First-principles data

[rev-vdW-DF2] solid In2(OtBu)6, molecular crystal, space group P-1, 1 formula unit per primitive cell, an ordered model of a disordered crystal (remark: this method missed its lab check on differences between like compounds; melting and decomposition are ignored; this method overstates metal-organics' vapor pressures, on average over tenfold; a very soft mode may overstate the entropy and pressure; this functional's sublimation energies depend on the pseudopotentials): base-10 logarithm of the vapor pressure in Pa at 25 °C = -5.9, base-10 logarithm of the vapor pressure in Pa at 125 °C = 0.4, base-10 logarithm of the vapor pressure in Pa at 175 °C = 2.5, base-10 logarithm of the vapor pressure in Pa at 225 °C = 4.1, T_sub(P_vap = 1 Torr) = 439 K
[r²SCAN+rVV10//rev-vdW-DF2] solid Ru3(CO)12, molecular crystal, space group P21/c, 4 formula units per primitive cell (remark: the same calculation in rev-vdW-DF2 missed its lab check on differences between like compounds; melting and decomposition are ignored): base-10 logarithm of the vapor pressure in Pa at 0 °C = -5.4, base-10 logarithm of the vapor pressure in Pa at 25 °C = -3.3, base-10 logarithm of the vapor pressure in Pa at 50 °C = -1.6, base-10 logarithm of the vapor pressure in Pa at 100 °C = 1.1, T_sub(P_vap = 1 Torr) = 395 K
[r²SCAN-D4//rev-vdW-DF2] solid Mn(CO)5Br, molecular crystal, space group Pnma, 4 formula units per primitive cell (remark: the same calculation in rev-vdW-DF2 missed its lab check on differences between like compounds; melting and decomposition are ignored; this method overstates metal-organics' vapor pressures, on average over tenfold): base-10 logarithm of the vapor pressure in Pa at -25 °C = -1.0, base-10 logarithm of the vapor pressure in Pa at 25 °C = 1.8, base-10 logarithm of the vapor pressure in Pa at 75 °C = 3.8, T_sub(P_vap = 1 Torr) = 305 K
[r²SCAN+rVV10//rev-vdW-DF2] solid Fe2(CO)6(S2), molecular crystal, space group P-1, 2 formula units per primitive cell (remark: the same calculation in rev-vdW-DF2 missed its lab check on differences between like compounds; melting and decomposition are ignored): base-10 logarithm of the vapor pressure in Pa at -25 °C = -3.4, base-10 logarithm of the vapor pressure in Pa at 25 °C = -0.1, base-10 logarithm of the vapor pressure in Pa at 75 °C = 2.3, T_sub(P_vap = 1 Torr) = 345 K
[PBE0-D4//rev-vdW-DF2] solid Ni(C10H20N3S2)2 (C10H20N3S2 has SMILES CCN(CC)C(=S)N=C([S-])N(CC)CC), P-1 phase, molecular solid, 2 formula units in each primitive cell (remark: the same calculation in rev-vdW-DF2 missed its lab check on differences between like compounds; melting and decomposition are ignored; this method overstates metal-organics' vapor pressures, on average over tenfold; a very soft mode may overstate the entropy and pressure): base-10 logarithm of the vapor pressure in Pa at 25 °C = -12.3, base-10 logarithm of the vapor pressure in Pa at 275 °C = 3.0, base-10 logarithm of the vapor pressure in Pa at 325 °C = 4.5, base-10 logarithm of the vapor pressure in Pa at 375 °C = 5.7, T_sub(P_vap = 1 Torr) = 524 K
[r²SCAN-D4//rev-vdW-DF2] Sn(C14H22N2)(cr), molecular crystal, space group Cmcm, 2 formula units per primitive cell (remark: the same calculation in rev-vdW-DF2 missed its lab check on differences between like compounds; melting and decomposition are ignored; this method overstates metal-organics' vapor pressures, on average over tenfold): base-10 logarithm of the vapor pressure in Pa at 25 °C = -2.7, base-10 logarithm of the vapor pressure in Pa at 100 °C = 1.0, base-10 logarithm of the vapor pressure in Pa at 150 °C = 2.7, base-10 logarithm of the vapor pressure in Pa at 200 °C = 4.0, T_sub(P_vap = 1 Torr) = 406 K
[PBE0-D4//rev-vdW-DF2] HgI2(cr), molecular crystal, space group Cmc21, 2 formula units per primitive cell (remark: the same calculation in rev-vdW-DF2 missed its lab check on differences between like compounds; melting and decomposition are ignored): base-10 logarithm of the vapor pressure in Pa at 25 °C = -3.6, base-10 logarithm of the vapor pressure in Pa at 100 °C = -0.3, base-10 logarithm of the vapor pressure in Pa at 150 °C = 1.2, base-10 logarithm of the vapor pressure in Pa at 200 °C = 2.4, T_sub(P_vap = 1 Torr) = 460 K
[rev-vdW-DF2] RhF6(cr), molecular crystal, space group Pnma, 4 formula units per primitive cell, hypothetical packing copied from the Ir analogue (remark: this method missed its lab check on differences between like compounds; melting and decomposition are ignored; this functional's sublimation energies depend on the pseudopotentials): base-10 logarithm of the vapor pressure in Pa at -150 °C = -1.7, base-10 logarithm of the vapor pressure in Pa at -100 °C = 2.6, base-10 logarithm of the vapor pressure in Pa at -50 °C = 4.9, base-10 logarithm of the vapor pressure in Pa at 25 °C = 6.9, T_sub(P_vap = 1 Torr) = 166 K
[r²SCAN+rVV10//rev-vdW-DF2] solid C12H32N4Si (SMILES CC(C)N[Si](NC(C)C)(NC(C)C)NC(C)C), molecular crystal, space group C2, 1 formula unit per primitive cell (remark: the same calculation in rev-vdW-DF2 missed its lab check on differences between like compounds; melting and decomposition are ignored): base-10 logarithm of the vapor pressure in Pa at 25 °C = -4.8, base-10 logarithm of the vapor pressure in Pa at 75 °C = -1.5, base-10 logarithm of the vapor pressure in Pa at 125 °C = 1.0, base-10 logarithm of the vapor pressure in Pa at 175 °C = 3.0, T_sub(P_vap = 1 Torr) = 425 K
[PBE0-D4//rev-vdW-DF2] NbOCl3(cr), chain structure, P-421m, Z = 4 (primitive cell) (remark: the same calculation in rev-vdW-DF2 missed its lab check on differences between like compounds; melting and decomposition are ignored; the crystal's vibrations may need more k-points): base-10 logarithm of the vapor pressure in Pa at 25 °C = -3.6, base-10 logarithm of the vapor pressure in Pa at 125 °C = 1.2, base-10 logarithm of the vapor pressure in Pa at 175 °C = 2.8, base-10 logarithm of the vapor pressure in Pa at 225 °C = 4.0, T_sub(P_vap = 1 Torr) = 426 K
[rev-vdW-DF2] Ga2I6(cr), P21/c phase, molecular solid, 2 formula units in each primitive cell (remark: this method missed its lab check on differences between like compounds; melting and decomposition are ignored; this functional's sublimation energies depend on the pseudopotentials): base-10 logarithm of the vapor pressure in Pa at 25 °C = -2.8, base-10 logarithm of the vapor pressure in Pa at 100 °C = 0.6, base-10 logarithm of the vapor pressure in Pa at 150 °C = 2.2, base-10 logarithm of the vapor pressure in Pa at 200 °C = 3.4, T_sub(P_vap = 1 Torr) = 422 K
[PBE0-D4//rev-vdW-DF2] Nb2I10(cr), molecular crystal, sp. gr. P-1, Z(primitive) = 1 (remark: the same calculation in rev-vdW-DF2 missed its lab check on differences between like compounds; melting and decomposition are ignored; the crystal's vibrations may need more k-points): base-10 logarithm of the vapor pressure in Pa at 25 °C = -9.6, base-10 logarithm of the vapor pressure in Pa at 225 °C = 0.4, base-10 logarithm of the vapor pressure in Pa at 275 °C = 1.7, base-10 logarithm of the vapor pressure in Pa at 325 °C = 2.8, T_sub(P_vap = 1 Torr) = 567 K